Simulation summary

Task: estimate the DFT-HSE06 result for W substituting for Ga (WGa) in InGaZnO4 (indium gallium zinc oxide) (P2/m, #10) (with its cations ordered, net spin 0 μB at charge +3 and 1 μB at charge +2) (remark: such energies were too low in their lab check).
Answer: vertical optical transition energy for electron ionization at q = +2 1.84 eV and Eem for hole capture at q = +2 (vertical, if radiative) 1.18 eV

Q: What does r2SCAN+rVV10 give for the band of the torsion of CH3 bonded to N (3 modes per cell) at the reacting site after the step O-H* + HfCp(NMe2)3 → O-Hf(C5H5)(NMe2)2* + HNMe2 on Q³ α-cristobalite SiO2(101) surface (4.9 SiOH nm⁻²) (1.6 nm² cell) (remark: the product may have lower forms; less sure, as it couples to atoms that were held)?
A: The band composition (share of the assigned motion) is 48 %.